Relaxed structures from a DFT study of interstitial Fe in MgZnSe2 (P-4m2)

They can include metastable forms and reference structures, such as a clean host or a free molecule. Learned potentials proposed many of the starting structures, and made any amorphous part.

A periodic cell (FeMg12Se24Zn12, charge +2, atomic moments summing to 3.7 μB), relaxed in r2SCAN+rVV10:
49
Lattice="-4.0806 -8.1612 -5.8158 4.0806 -8.1612 5.8158 -8.1612 4.0806 5.8158" pbc="T T T"
Zn -2.058 -10.205 -2.901
Zn -6.244 -6.133 -2.825
Zn -2.032 -6.12 -2.777
Se -6.107 -8.179 -1.555
Se -6.063 -4.082 -1.554
Se -2.074 -12.242 -1.543
Se -2.048 -8.178 -1.522
Se -2.026 -4.068 -1.518
Mg -0.107 -12.142 0.001
Mg -4.091 -8.162 -0.003
Mg -0.035 -8.143 0.031
Mg -8.042 -4.184 -0.001
Mg -4.053 -4.114 0.014
Mg -0.003 -4.1 0.022
Mg -0.091 -0.106 -0.009
Se 0.045 -14.289 1.487
Se -4.068 -10.199 1.522
Se -0.004 -10.176 1.548
Se -8.164 -6.17 1.549
Se -4.067 -6.146 1.546
Se -0.001 -6.118 1.539
Se -0.002 -2.069 1.539
Se -8.183 -2.045 1.494
Se -4.083 -2.045 1.494
Zn -6.121 -10.21 2.781
Zn -6.109 -5.969 2.807
Zn -2.044 -10.182 2.909
Zn 2.016 -10.198 2.926
Zn -2.017 -6.11 2.925
Zn 2.029 -6.115 2.906
Zn -2.053 -2.063 2.887
Zn -5.971 -2.042 2.993
Se -6.102 -12.212 4.334
Se -6.116 -8.207 4.342
Se -2.023 -8.156 4.281
Se 2.019 -8.153 4.271
Se -6.153 -4.075 4.313
Se -2.067 -4.074 4.28
Se -6.122 0 4.302
Fe -6.116 -10.196 5.819
Mg 0.002 -8.157 5.804
Mg -3.981 -8.052 5.833
Mg -4.078 -4.061 5.809
Mg -0.031 -4.05 5.783
Mg -4.049 -0.02 5.8
Se 0.004 -6.094 7.317
Se -4.097 -2.036 7.341
Se -4.093 -6.068 7.378
Zn -2.028 -6.256 8.623

A periodic cell (FeMg12Se24Zn12, charge +4, atomic moments summing to 2 μB), relaxed in r2SCAN+rVV10 with forces of up to 0.10 eV/Å left:
49
Lattice="-4.0806 -8.1612 -5.8158 4.0806 -8.1612 5.8158 -8.1612 4.0806 5.8158" pbc="T T T"
Zn -2.049 -10.189 -2.869
Zn -6.511 -6.12 -2.667
Zn -2.004 -6.114 -2.548
Se -2.029 -12.254 -1.568
Se -6.099 -8.183 -1.594
Se -2.024 -8.212 -1.451
Se -6.071 -4.069 -1.548
Se -2.018 -4.027 -1.426
Mg -0.122 -12.125 0.015
Mg -8.102 -8.155 -0.03
Mg -4.106 -8.16 -0.012
Mg -8.043 -4.173 0
Mg -4.069 -4.144 0.046
Mg -0.111 -0.118 0.006
Mg -0.035 -8.16 0.112
Mg 0.005 -4.095 0.091
Se 0.263 -14.284 1.504
Se -4.024 -10.22 1.457
Se -8.182 -6.152 1.544
Se -8.377 -2.019 1.487
Se -4.092 -2.042 1.48
Se 0.015 -10.21 1.592
Se -4.056 -6.177 1.57
Se 0.006 -6.122 1.571
Se 0.03 -2.044 1.566
Zn -6.13 -10.23 2.536
Zn -6.11 -5.745 2.644
Zn -2.047 -2.075 2.849
Zn -2.056 -10.178 2.897
Zn -1.999 -6.108 2.945
Zn 2.01 -10.209 2.975
Zn -5.723 -2.033 3.189
Se -6.116 -12.009 4.332
Se -6.139 -8.425 4.315
Se -2.033 -8.17 4.273
Se 2.041 -8.142 4.266
Se -6.183 -4.075 4.337
Se -2.071 -4.062 4.25
Se -6.133 0.03 4.324
Mg -0.015 -4.038 5.702
Fe -6.115 -10.204 5.825
Mg 0.01 -8.167 5.771
Mg -3.993 -8.025 5.789
Mg -4.061 -4.091 5.777
Se -0.016 -6.077 7.262
Se -4.148 -2.042 7.256
Se -4.139 -6.079 7.368
Zn -2.053 -6.491 8.418
Zn -6.12 -2.04 8.715

A periodic cell (FeMg12Se24Zn12, charge +4, atomic moments summing to 3.7 μB), relaxed in r2SCAN+rVV10 with forces of up to 0.11 eV/Å left:
49
Lattice="-4.0806 -8.1612 -5.8158 4.0806 -8.1612 5.8158 -8.1612 4.0806 5.8158" pbc="T T T"
Zn -6.299 -6.142 -2.794
Zn -2.014 -6.132 -2.77
Se -6.089 -8.191 -1.572
Se -6.027 -4.085 -1.573
Se -2.081 -12.235 -1.525
Se -2.038 -8.18 -1.521
Se -2.009 -4.077 -1.522
Mg -0.135 -12.085 0.02
Mg -8.095 -8.188 0.005
Mg -4.082 -8.164 -0.009
Mg -0.024 -8.122 0.017
Mg -7.961 -4.223 0.026
Mg -4.03 -4.13 0.01
Mg -0.097 -0.167 -0.008
Se 0.105 -14.294 1.447
Se -4.059 -10.18 1.545
Se -4.065 -2.052 1.482
Se -8.203 -2.031 1.458
Se 0.001 -10.132 1.586
Se -8.138 -6.186 1.579
Se -4.048 -6.154 1.56
Se 0.008 -6.112 1.589
Se 0.018 -2.114 1.567
Zn -6.106 -10.189 2.792
Zn -6.085 -5.91 2.794
Zn -2.047 -10.166 2.918
Zn 2.025 -10.197 2.935
Zn -10.193 -6.127 2.912
Zn -2.016 -6.088 2.933
Zn -2.046 -2.075 2.867
Zn -5.856 -2.047 3.066
Se -2.011 -8.136 4.288
Se 2.027 -8.149 4.284
Se -6.135 -4.068 4.336
Se -2.077 -4.06 4.291
Se -6.086 -0.005 4.323
Se -6.065 -12.163 4.4
Se -6.107 -8.229 4.413
Fe -6.086 -10.199 5.834
Mg 0.012 -8.142 5.813
Mg -4.074 -4.044 5.845
Mg -0.043 -4.024 5.794
Mg -8.143 -0.04 5.811
Mg -3.937 -7.979 5.863
Se 0.009 -6.075 7.316
Se -4.074 -6.033 7.43
Se -4.078 -2.027 7.38
Zn -2.004 -6.319 8.606
Zn -6.108 -2.025 8.731

A periodic cell (FeMg12Se24Zn12, atomic moments summing to 2.1 μB), relaxed in r2SCAN+rVV10 with forces of up to 0.20 eV/Å left:
49
Lattice="-4.0806 -8.1612 -5.8158 4.0806 -8.1612 5.8158 -8.1612 4.0806 5.8158" pbc="T T T"
Fe -4.055 -7.49 -2.913
Zn -6.088 -6.086 -2.899
Zn -2.07 -6.05 -2.887
Se -2.074 -12.3 -1.56
Se -6.084 -8.308 -1.505
Se -2.064 -8.301 -1.504
Se -6.141 -4.078 -1.5
Se -2.014 -4.031 -1.501
Mg -8.13 -8.183 0.001
Mg -0.019 -8.089 0.003
Mg -8.181 -4.068 0.023
Mg -4.078 -4.135 -0.029
Mg -4.077 -8.223 0.052
Se -0.01 -14.103 1.224
Se -0.01 -10.135 1.527
Se -4.052 -6.152 1.519
Se -8.139 -6.14 1.507
Se -0.016 -6.068 1.527
Se -4.092 -2.106 1.532
Se -4.079 -10.264 1.556
Se -8.175 -2.05 1.575
Se -0.022 -1.952 1.575
Zn -6.131 -10.248 2.907
Zn -2.043 -10.225 2.925
Zn -10.162 -6.218 2.887
Zn -2.039 -6.184 2.931
Zn -6.087 -6.126 2.878
Zn -2.1 -2.185 2.947
Zn -6.121 -2.058 2.925
Se -6.081 -8.166 4.24
Se -6.116 -12.283 4.284
Se -2.029 -8.204 4.318
Se 2.013 -8.189 4.271
Se -2.041 -4.179 4.334
Se -6.14 -4.106 4.293
Se -6.1 -0.015 4.311
Mg -8.154 -7.934 5.66
Mg -4.083 -8.196 5.829
Mg 0.015 -8.205 5.847
Mg -4.101 -4.119 5.822
Mg 0.012 -4.136 5.848
Mg -8.14 0.075 5.837
Se -4.077 -6.152 7.344
Se -4.082 -2.07 7.333
Se 0.018 -6.173 7.377
Zn -2.031 -6.155 8.72
Zn -6.119 -6.125 8.702
Zn -6.122 -2.093 8.702
Mg -4.094 -4.046 11.569

A periodic cell (FeMg12Se24Zn12, charge -2, atomic moments summing to 2 μB), relaxed in r2SCAN+rVV10 with forces of up to 0.12 eV/Å left:
49
Lattice="-4.0806 -8.1612 -5.8158 4.0806 -8.1612 5.8158 -8.1612 4.0806 5.8158" pbc="T T T"
Fe -3.061 -8.164 -3.41
Zn -6.321 -5.983 -2.872
Se -1.977 -12.158 -1.621
Se -6.113 -8.178 -1.599
Se -2.078 -4.181 -1.646
Se -6.34 -4.065 -1.413
Se -2.083 -8.083 -1.175
Mg -4.01 -12.222 -0.069
Mg -4.168 -4.125 -0.134
Mg -0.073 -4.052 -0.076
Mg -0.007 -12.325 0.001
Mg -8.094 -8.172 -0.039
Mg 0.043 -8.181 0.076
Mg -4.192 -8.133 0.103
Mg -9.121 -4.071 0.784
Se -0.178 -2.037 1.436
Se -7.809 -1.925 1.43
Se -0.307 -14.323 1.517
Se -0.016 -10.275 1.518
Se -4.078 -10.231 1.516
Se -7.791 -6.206 1.453
Se 0.104 -6.065 1.488
Se -4.063 -2.086 1.454
Se -3.99 -6.054 1.556
Zn -9.903 -6.008 2.75
Zn -9.942 -2.119 2.658
Zn -1.922 -6.093 2.844
Zn -2.042 -10.323 2.947
Zn 2.005 -10.26 2.902
Zn -6.077 -10.24 2.902
Zn -2.093 -2.085 2.858
Zn -5.981 -1.997 2.949
Zn -5.952 -6.141 2.989
Se -6.119 -12.281 4.196
Se 2.026 -8.166 4.206
Se -1.961 -8.15 4.175
Se -6.069 -8.216 4.335
Se -6.09 -4.066 4.329
Se -2.015 -4.093 4.293
Se -6.1 0.046 4.322
Mg -3.95 -8.133 5.737
Mg 0.02 -8.188 5.78
Mg -4.04 -4.083 5.828
Se -0.111 -6.129 7.243
Se -4.135 -6.135 7.3
Se -4.032 -2.036 7.319
Zn -2.092 -6.131 8.655
Zn -6.059 -1.996 8.722
Mg -4.07 -4.072 11.535

A periodic cell (FeMg12Se24Zn12, charge -2, atomic moments summing to 3.3 μB), relaxed in r2SCAN+rVV10 with forces of up to 0.21 eV/Å left:
49
Lattice="-4.0806 -8.1612 -5.8158 4.0806 -8.1612 5.8158 -8.1612 4.0806 5.8158" pbc="T T T"
Zn -6.344 -6.104 -2.854
Se -2.02 -4.2 -1.684
Se -2.135 -12.191 -1.583
Se -1.992 -8.072 -1.629
Se -6.074 -8.166 -1.497
Se -6.234 -4.075 -1.489
Mg -4.044 -4.097 -0.133
Mg -0.127 -12.17 -0.046
Mg -3.98 -8.164 -0.021
Mg -4.084 -12.229 0.075
Mg -8.051 -8.133 0.127
Mg -8.338 -3.825 0.131
Se -0.397 -14.279 1.386
Se -0.126 -10.169 1.521
Se -4.033 -6.082 1.47
Se -0.035 -6.115 1.505
Se -8.094 -6 1.493
Se -3.735 -2.092 1.461
Se 0.106 -2.065 1.484
Se -4.199 -10.171 1.584
Se -7.367 -2.001 1.619
Zn -9.824 -2.09 2.339
Zn 1.95 -10.272 2.875
Zn -2.146 -10.196 2.936
Zn -2.046 -6.134 2.929
Zn 2.011 -6.107 2.886
Zn -10.106 -6.05 2.886
Zn -6.06 -5.913 2.852
Zn -1.825 -2.052 2.941
Zn -5.545 -2.038 3.114
Zn -6.173 -10.182 3.239
Se 1.894 -8.194 4.208
Se -6.206 -12.491 4.29
Se -2.185 -8.148 4.315
Se -6.204 -7.879 4.283
Se -2.015 -4.086 4.331
Se -5.989 -4.042 4.416
Se -5.996 -0.045 4.438
Mg 3.913 -8.229 5.748
Mg -8.2 -0.02 5.739
Fe -6.509 -10.219 5.834
Mg -0.112 -8.219 5.804
Mg -8.165 -4.068 5.762
Mg -4.282 -8.381 5.933
Mg -3.993 -4.105 5.953
Se -4.163 -6.223 7.333
Se -0.15 -6.178 7.321
Se -4.038 -2.033 7.445
Zn -2.16 -6.334 8.716

A periodic cell (FeMg12Se24Zn12, charge -4), relaxed in r2SCAN+rVV10:
49
Lattice="-4.0806 -8.1612 -5.8158 4.0806 -8.1612 5.8158 -8.1612 4.0806 5.8158" pbc="T T T"
Zn -6.593 -6.065 -2.578
Se -1.974 -8.07 -1.591
Se -1.933 -12.277 -1.511
Se -2.064 -4.096 -1.545
Se -6.187 -8.206 -1.324
Se -6.304 -3.975 -1.302
Mg -3.961 -8.129 -0.078
Mg -3.945 -12.355 0.028
Mg -4.068 -4.025 -0.049
Mg -0.08 -4.01 0.01
Mg -8.162 -8.068 0.236
Mg -8.453 -3.624 0.176
Se -3.994 -10.221 1.401
Se -0.042 -10.271 1.518
Se -3.981 -6.082 1.474
Se 0.039 -6.14 1.51
Se -8.153 -5.903 1.51
Se 0.116 -1.949 1.546
Se -3.846 -2.054 1.605
Zn -10.251 -1.99 1.574
Se -0.665 -14.239 1.831
Se -7.608 -1.925 1.868
Zn -6.059 -10.271 2.719
Zn -6.07 -6.003 2.768
Zn -2.049 -10.245 2.947
Zn -1.976 -6.182 2.931
Zn 1.952 -10.209 2.993
Zn -10.118 -6.081 3.016
Zn -1.837 -1.989 2.97
Zn -5.722 -1.991 3.213
Se -6.214 -8.016 4.05
Se -6.161 -12.458 4.192
Se -2.106 -8.189 4.337
Se -1.928 -4.115 4.315
Se 2.079 -8.161 4.371
Se -5.984 -4.143 4.388
Se -6.058 0.089 4.494
Fe -6.195 -10.202 5.048
Mg -4.359 -8.551 5.837
Mg -0.013 -8.216 5.838
Mg -8.158 -4.151 5.777
Mg -7.955 -8.476 5.943
Mg -3.964 -4.232 5.869
Mg -7.974 -11.888 5.976
Se -4.286 -6.306 7.255
Se -4.113 -2.124 7.269
Se -0.246 -6.205 7.369
Zn -2.332 -6.256 8.638
Zn -6.079 -2.087 8.772

A periodic cell (FeMg12Se24Zn12, charge -3, atomic moments summing to 1.6 μB), relaxed in r2SCAN+rVV10 with forces of up to 0.17 eV/Å left:
49
Lattice="-4.0806 -8.1612 -5.8158 4.0806 -8.1612 5.8158 -8.1612 4.0806 5.8158" pbc="T T T"
Mg -3.978 -7.91 -5.614
Zn -1.964 -10.172 -2.78
Zn -6.528 -6.095 -2.588
Se -1.982 -8.065 -1.611
Se -2.072 -4.108 -1.557
Se -1.914 -12.283 -1.497
Se -6.174 -8.22 -1.338
Se -6.308 -3.997 -1.319
Mg -3.957 -8.129 -0.079
Mg -4.071 -4.027 -0.052
Mg -3.95 -12.335 0.015
Mg -0.087 -4.035 -0.003
Mg -8.167 -8.092 0.199
Mg -8.428 -3.715 0.199
Se -3.992 -10.217 1.414
Se -0.035 -10.237 1.538
Se -3.981 -6.082 1.469
Se 0.034 -6.141 1.516
Se -8.162 -5.956 1.521
Se -3.882 -2.05 1.598
Zn -10.245 -1.953 1.6
Se 0.104 -1.998 1.569
Se -0.589 -14.243 1.809
Se -7.651 -1.956 1.844
Zn -6.071 -10.252 2.675
Zn -6.065 -5.961 2.737
Zn -1.984 -6.181 2.931
Zn -2.045 -10.239 2.959
Zn 1.964 -10.212 3.008
Zn 2.064 -6.165 2.957
Zn -1.874 -2.011 2.964
Zn -5.753 -1.995 3.193
Se -6.164 -7.998 4.057
Se -6.215 -12.434 4.221
Se -2.111 -8.184 4.349
Se -1.932 -4.121 4.315
Se 2.068 -8.158 4.377
Se -6 -4.137 4.386
Se -6.068 0.089 4.468
Fe -6.192 -10.183 5.029
Mg -0.021 -8.204 5.848
Mg -8.174 -4.135 5.773
Mg -4.312 -8.479 5.88
Mg -3.97 -4.22 5.855
Mg -7.957 -8.39 5.956
Se -4.256 -6.271 7.281
Se -4.124 -2.124 7.277
Se -0.188 -6.18 7.375
Zn -2.27 -6.25 8.616

A periodic cell (FeMg12Se24Zn12, charge -1, atomic moments summing to 1.5 μB), relaxed in r2SCAN+rVV10 with forces of up to 0.11 eV/Å left:
49
Lattice="-4.0806 -8.1612 -5.8158 4.0806 -8.1612 5.8158 -8.1612 4.0806 5.8158" pbc="T T T"
Fe -3.106 -8.168 -3.304
Zn -6.223 -5.998 -2.882
Se -2.004 -12.224 -1.587
Se -6.054 -8.167 -1.603
Se -2.072 -4.119 -1.592
Se -6.329 -4.083 -1.431
Se -1.995 -8.129 -1.254
Mg -4.043 -12.23 -0.051
Mg -8.07 -8.175 -0.051
Mg -4.187 -4.104 -0.12
Mg -4.118 -8.159 0.077
Mg -9.167 -4.077 0.835
Se -4.063 -2.066 1.449
Se -0.1 -2.009 1.41
Se -0.177 -14.335 1.473
Se -0.015 -10.274 1.508
Se -4.072 -10.234 1.521
Se -7.928 -6.209 1.495
Se -4.025 -6.073 1.519
Se 0.057 -6.068 1.467
Se -7.937 -1.936 1.475
Zn -1.971 -6.112 2.845
Zn -2.063 -2.055 2.836
Zn -10.012 -2.043 2.8
Zn -6.081 -10.236 2.906
Zn -9.992 -6.1 2.853
Zn -5.998 -6.13 2.946
Zn -6.011 -2.026 2.917
Zn -2.038 -10.324 2.955
Se -1.995 -8.158 4.192
Se 1.968 -8.16 4.162
Se -2.003 -4.079 4.246
Se -6.131 -12.257 4.264
Se -6.068 -8.194 4.299
Se -6.054 -4.072 4.302
Se -6.061 0.023 4.288
Mg -8.167 0.025 5.721
Mg -8.137 -8.218 5.783
Mg -0.005 -8.166 5.773
Mg -3.987 -8.132 5.751
Mg -4.008 -4.082 5.811
Mg -8.037 -4.106 5.888
Se -4.081 -6.121 7.316
Se -0.052 -6.121 7.274
Se -4.03 -2.038 7.313
Zn -6.138 -6.168 8.681
Zn -2.04 -6.11 8.695
Zn -6.086 -2.005 8.669
Mg -4.169 -4.071 11.476

A periodic cell (FeMg12Se24Zn12, charge -1, atomic moments summing to 2.8 μB), relaxed in r2SCAN+rVV10:
49
Lattice="-4.0806 -8.1612 -5.8158 4.0806 -8.1612 5.8158 -8.1612 4.0806 5.8158" pbc="T T T"
Fe -3.133 -8.162 -3.368
Zn -6.272 -5.981 -2.861
Se -1.994 -12.163 -1.619
Se -6.085 -8.172 -1.604
Se -2.082 -4.159 -1.615
Se -6.351 -4.07 -1.406
Se -2.046 -8.152 -1.205
Mg -4.025 -12.22 -0.06
Mg -4.186 -4.111 -0.119
Mg -8.087 -8.179 -0.049
Mg -4.174 -8.145 0.104
Mg -9.104 -4.078 0.73
Se -0.135 -2.049 1.446
Se -0.228 -14.286 1.492
Se -0.018 -10.27 1.527
Se -4.071 -10.232 1.522
Se -7.843 -6.203 1.464
Se -4.001 -6.061 1.537
Se 0.082 -6.067 1.49
Se -4.062 -2.072 1.453
Se -7.888 -1.946 1.478
Zn -9.92 -6.062 2.75
Zn -9.978 -2.075 2.739
Zn 2.019 -10.255 2.881
Zn -6.084 -10.225 2.893
Zn -1.947 -6.106 2.855
Zn -2.094 -2.092 2.864
Zn -5.984 -2.01 2.943
Zn -2.045 -10.319 2.961
Zn -5.959 -6.13 2.976
Se -6.13 -12.271 4.199
Se -1.982 -8.156 4.194
Se 2.009 -8.165 4.196
Se -6.068 -8.203 4.313
Se -6.08 -4.068 4.321
Se -2.015 -4.095 4.284
Se -6.084 0.04 4.303
Mg -8.203 0.003 5.721
Mg -8.154 -8.188 5.774
Mg 0.008 -8.174 5.776
Mg -3.975 -8.147 5.75
Mg -4.033 -4.087 5.825
Mg -8.073 -4.103 5.908
Se -4.113 -6.139 7.305
Se -0.061 -6.121 7.26
Se -4.038 -2.035 7.315
Zn -2.065 -6.131 8.654
Zn -6.066 -1.996 8.704
Mg -4.097 -4.068 11.499

A periodic cell (FeMg12Se24Zn12, charge +1, atomic moments summing to 2.8 μB), relaxed in r2SCAN+rVV10 with forces of up to 0.12 eV/Å left:
49
Lattice="-4.0806 -8.1612 -5.8158 4.0806 -8.1612 5.8158 -8.1612 4.0806 5.8158" pbc="T T T"
Fe -4.049 -8.163 -2.913
Zn -6.177 -6.075 -2.913
Se -2.058 -12.247 -1.533
Se -6.123 -8.166 -1.519
Se -2.006 -8.154 -1.487
Se -6.117 -4.077 -1.52
Se -2.048 -4.069 -1.521
Mg -8.161 -4.076 -0.003
Mg -4.084 -4.086 0.005
Mg -4.074 -8.16 0.078
Se 0.004 -14.27 1.5
Se -4.082 -10.219 1.531
Se -0.004 -10.231 1.535
Se -8.15 -6.108 1.528
Se -4.089 -6.105 1.54
Se -0.006 -6.093 1.531
Se -0.016 -2.058 1.496
Se -8.147 -2.041 1.52
Se -4.099 -2.037 1.51
Zn -6.119 -10.207 2.907
Zn -2.048 -10.2 2.911
Zn -10.162 -6.148 2.909
Zn -6.117 -6.126 2.93
Zn -2.048 -6.125 2.911
Zn -2.098 -2.103 2.893
Zn -10.15 -1.991 2.903
Zn -6.119 -2.049 2.917
Se -6.103 -12.247 4.28
Se -6.108 -8.172 4.288
Se -2.044 -8.163 4.282
Se 2.018 -8.161 4.265
Se -6.136 -4.082 4.298
Se -2.047 -4.09 4.298
Se -6.084 0.005 4.277
Mg -8.138 -0.049 5.748
Mg -4.073 -8.158 5.815
Mg -0.007 -8.165 5.798
Mg -8.159 -8.116 5.754
Mg -4.092 -4.088 5.815
Mg -0.007 -4.079 5.815
Mg -8.099 -4.083 5.895
Mg -4.112 -0.006 5.869
Se -4.075 -6.124 7.337
Se -0.006 -6.128 7.32
Se -4.074 -2.054 7.342
Zn -6.109 -6.122 8.707
Zn -2.039 -6.116 8.71
Zn -6.115 -2.041 8.709
Mg -4.087 -4.081 11.541

A periodic cell (FeMg12Se24Zn12, charge +3, atomic moments summing to 4.4 μB), relaxed in r2SCAN+rVV10:
49
Lattice="-4.0806 -8.1612 -5.8158 4.0806 -8.1612 5.8158 -8.1612 4.0806 5.8158" pbc="T T T"
Zn -2.07 -10.205 -2.897
Zn -6.306 -6.143 -2.787
Zn -2.028 -6.131 -2.749
Se -6.103 -8.191 -1.571
Se -6.04 -4.084 -1.574
Se -2.096 -12.24 -1.548
Se -2.054 -8.185 -1.523
Se -2.019 -4.072 -1.529
Mg -0.164 -12.101 0.005
Mg -8.11 -8.187 -0.009
Mg -4.099 -8.163 -0.005
Mg -0.05 -8.136 0.038
Mg -7.984 -4.232 0.001
Mg -4.038 -4.13 0.01
Mg -0.011 -4.111 0.027
Mg -0.135 -0.157 -0.014
Se 0.097 -14.295 1.437
Se -8.223 -2.042 1.446
Se -4.067 -10.194 1.529
Se -0.005 -6.118 1.541
Se -0.005 -2.084 1.543
Se -4.085 -2.048 1.472
Se -0.008 -10.165 1.556
Se -8.162 -6.183 1.569
Se -4.054 -6.155 1.55
Zn -6.123 -10.198 2.757
Zn -6.092 -5.893 2.758
Zn -2.048 -10.169 2.91
Zn 2.004 -10.198 2.933
Zn -2.006 -6.094 2.931
Zn 2.016 -6.109 2.904
Zn -2.064 -2.078 2.873
Zn -5.878 -2.042 3.05
Se -2.02 -8.147 4.273
Se 2.011 -8.149 4.259
Se -6.161 -4.071 4.324
Se -2.084 -4.066 4.28
Se -6.117 -0.002 4.317
Se -6.093 -12.161 4.382
Se -6.124 -8.252 4.399
Fe -6.106 -10.208 5.824
Mg 0.002 -8.155 5.791
Mg -3.943 -7.995 5.833
Mg -4.076 -4.048 5.818
Mg -0.053 -4.032 5.775
Se 0.007 -6.085 7.301
Se -4.096 -6.048 7.4
Se -4.104 -2.03 7.356
Zn -2.018 -6.351 8.559

A periodic cell (FeMg12Se24Zn12, charge +3, atomic moments summing to 4.4 μB), relaxed in r2SCAN+rVV10:
49
Lattice="-4.0806 -8.1612 -5.8158 4.0806 -8.1612 5.8158 -8.1612 4.0806 5.8158" pbc="T T T"
Zn -2.208 -10.406 -2.961
Zn -6.148 -6.146 -2.979
Zn -2.215 -5.985 -2.952
Se -6.064 -8.169 -1.581
Se -1.986 -8.199 -1.598
Se -6.079 -4.131 -1.588
Se -2.082 -12.304 -1.533
Se -2.038 -4.094 -1.521
Mg -8.181 -4.103 -0.278
Mg -0.045 -12.278 -0.03
Mg -4.093 -4.098 -0.025
Mg -0.007 -4.127 -0.008
Mg -4.158 -8.207 0.058
Mg -0.024 -8.197 0.217
Se -0.036 -14.338 1.451
Se -4.076 -10.254 1.489
Se -0.006 -10.295 1.53
Se -8.172 -6.09 1.527
Se -4.034 -6.139 1.495
Se -8.167 -2.136 1.537
Se -4.05 -2.062 1.488
Se -0.054 -2.065 1.472
Se -0.031 -6.109 1.553
Zn -6.123 -10.252 2.82
Zn -2.055 -10.252 2.871
Zn 2.017 -10.225 2.909
Zn -5.975 -6.313 2.88
Zn 2.012 -6.173 2.9
Fe -8.168 -4.12 2.888
Zn -2.045 -2.083 2.914
Zn -5.971 -1.91 2.88
Zn -2.039 -6.165 2.959
Se -6.188 -12.277 4.196
Se 2.018 -8.197 4.247
Se -6.193 -4.114 4.238
Se -6.162 -8.25 4.268
Se -2.041 -8.235 4.261
Se -2.116 -4.107 4.277
Se -6.134 0.025 4.28
Mg -4.085 -8.112 5.693
Mg -4.039 -0.121 5.672
Mg -0.002 -8.178 5.775
Mg -0.061 -4.125 5.783
Mg -4.012 -4.116 5.925
Se -4.125 -6.205 7.33
Se -0.01 -6.156 7.298
Se -4.123 -2.019 7.321
Zn -2.036 -6.141 8.632
Mg -4.113 -4.126 11.559

A periodic cell (FeMg12Se24Zn12, charge +2, atomic moments summing to 3.7 μB), relaxed in r2SCAN+rVV10:
49
Lattice="-4.0806 -8.1612 -5.8158 4.0806 -8.1612 5.8158 -8.1612 4.0806 5.8158" pbc="T T T"
Mg -4.04 -8.166 -5.701
Zn -2.06 -10.182 -2.924
Zn -6.157 -6.129 -2.873
Zn -2.063 -6.133 -2.922
Se -2.077 -12.197 -1.494
Se -6.159 -8.159 -1.521
Se -2.103 -8.158 -1.54
Se -6.174 -4.101 -1.486
Se -2.084 -4.12 -1.498
Mg -4.129 -8.163 -0.013
Mg -8.181 -8.143 0.006
Mg -8.229 -4.096 0.019
Mg -4.132 -4.073 0.015
Se -4.142 -10.191 1.524
Se -8.191 -6.125 1.542
Se -4.133 -6.128 1.507
Se -8.184 -2.058 1.539
Se -0.046 -14.252 1.551
Se -0.021 -10.201 1.562
Se -0.024 -6.129 1.557
Se -4.112 -2.065 1.554
Se -0.049 -2.072 1.556
Zn -2.195 -10.326 2.919
Zn -6.149 -10.208 2.946
Fe -0.03 -8.164 2.938
Zn -6.158 -6.105 2.904
Zn -2.19 -5.992 2.909
Zn -6.154 -2.038 2.917
Zn -2.086 -2.023 2.937
Se -6.187 -12.243 4.308
Se -2.068 -8.158 4.283
Se 2.018 -8.154 4.29
Se -6.12 -8.144 4.287
Se -6.126 -4.08 4.283
Se -2.065 -4.055 4.321
Se -6.141 -0.018 4.304
Mg -8.195 -4.085 5.687
Mg -8.165 -8.226 5.761
Mg -4.115 -4.069 5.821
Mg -0.036 -4.082 5.845
Mg -8.178 0.063 5.769
Mg -4.175 -8.179 5.893
Mg -0.027 -8.153 5.973
Se -4.064 -6.111 7.34
Se -4.073 -2.032 7.338
Se -0.031 -6.089 7.389
Zn -6.013 -6.24 8.742
Zn -6.015 -1.909 8.734
Zn -2.055 -6.132 8.776

A periodic cell (FeMg12Se24Zn12, charge +1, atomic moments summing to 2.9 μB), relaxed in r2SCAN+rVV10:
49
Lattice="-4.0806 -8.1612 -5.8158 4.0806 -8.1612 5.8158 -8.1612 4.0806 5.8158" pbc="T T T"
Zn -6.131 -6.124 -2.907
Se -6.122 -4.078 -1.562
Se -2.057 -4.033 -1.568
Se -6.136 -8.158 -1.522
Se -2.018 -8.078 -1.497
Se -1.929 -12.068 -1.418
Mg -4.088 -8.172 -0.018
Mg -8.173 -8.147 0.008
Mg -8.143 -4.06 -0.024
Mg -4.089 -4.064 -0.043
Mg -4.053 -12.226 0.069
Se -0.142 -6.219 1.399
Se -4.102 -10.177 1.534
Se 0.011 -10.222 1.521
Se -8.153 -6.093 1.511
Se -4.154 -6.113 1.466
Se -8.155 -2.036 1.517
Se -4.092 -2.023 1.474
Se 0.007 -14.37 1.557
Se 0.018 -2.124 1.583
Zn -2.174 -6.234 2.83
Zn -6.119 -10.209 2.935
Zn -2.048 -10.212 2.879
Zn -6.133 -6.121 2.901
Zn -10.103 -5.968 2.937
Fe 0.333 -4.417 2.914
Zn -10.177 -1.998 2.9
Zn -6.115 -2.027 2.874
Zn -2.121 -1.97 2.886
Se -1.962 -4.104 4.199
Se -6.114 -12.263 4.286
Se -6.111 -8.157 4.282
Se -2.05 -8.181 4.267
Se 2.063 -8.163 4.289
Se -6.034 -4.072 4.251
Se -6.104 -0.006 4.272
Mg -8.075 -4.204 5.721
Mg -8.172 -0.031 5.714
Mg -4.072 -8.168 5.807
Mg -0.006 -8.139 5.774
Mg -4.019 -4.092 5.803
Mg -8.134 4.028 5.812
Mg -8.036 -8.237 5.918
Se -4.051 -6.119 7.317
Se 0.009 -6.132 7.328
Se -4.053 -2.044 7.322
Zn -6.096 -6.092 8.677
Zn -2.026 -6.129 8.71
Zn -6.037 -2.084 8.724
